DFT results

Crystal; Space group; System; Functional; Remark; Result
MgCrO4; No. 14; using the MgMoO4 cell parameters; HSE06; without LO-TO splitting; highest phonon wavenumber at q = 0 (without LO–TO splitting) 1018 1/cm
In5P3Sb2; No. 119; -; r²SCAN+D4; -; ΔE_f -0.26 eV atom⁻¹
LaIrCu; No. 74; -; BLYP; doubtful: it includes the strain energy of another functional's geometry; ΔE_f -0.49 eV atom⁻¹
Sn2Si2Ge3C; No. 35; -; r2SCAN; -; average nearest-neighbor distance for germanium atoms 2.413 angstrom
Cu7Ga; Fm-3m; on the lattice of Cu7Si; HSE06; doubtful: the k-mesh, or the interpolation on it, may be too coarse; density of electronic states g(E) within roughly 0.2 eV on either side of the Fermi level 0.164 states/eV per atom
La2FeNiO6; R-3; -; PET-OMat-S (machine-learned potential); -; "elastic stiffness coefficient c44 64.62 GPa; isotropic Poisson ratio (VRH) 0.303; polycrystalline longitudinal sound velocity 5.924 km s⁻¹; polycrystalline transverse sound velocity 3.151 km s⁻¹; Debye temperature Θ_D from the average sound velocity 456.8 K"
HfCr2SiC4; P3m1; -; MACE-MPA-0 (machine-learned potential); -; volume per atom 11.6 A^3/atom
Li2RaSnSe4; No. 121; -; HSE06; -; calculated bandgap energy 2.73 eV